Compound	Space group	Case	Theory	Result
Li2TlGaSe4	No. 82	Ga_Tl^×, 64-atom cell, μ_i = μ_i(pure element)	r2SCAN	E_f -1.2 eV
Ga5Sb3Se3	No. 25	-	r2SCAN	D_calc 5.106 g cm⁻³; average nearest-neighbor distance ⟨d_NN⟩ 2.477 Å; lattice parameter a 4.163 Å; b-axis length 12.41 Å; c-axis length 5.983 Å; mean bond length at the Ga site for 4-fold coordination 2.564 Å
TiMn2S6	No. 12	free-standing 2D crystal, number of layers: 2	r2SCAN	conduction band minimum below the vacuum level 5.7 eV
ScZrSi	No. 189	Zr_Si^× (next to 6 Sc and 3 Zr), supercell of 27 atoms	OFR2	N(E) within ~0.4 eV of E_F 0.938 states/eV per atom